Computed values

r²SCAN predicts that MgGeN2 (space group R3m) (+0.5% uniaxial strain along [0001]) has an average volume per atom of 12 Å³/atom.
r2SCAN+D3(BJ) gives Sn<sub>3</sub>Se<sub>4</sub>Te<sub>2</sub> (space group P-3m1, No. 164) (remark: without LO-TO splitting) an ω<sub>max</sub>(Γ) of 243 cm⁻¹.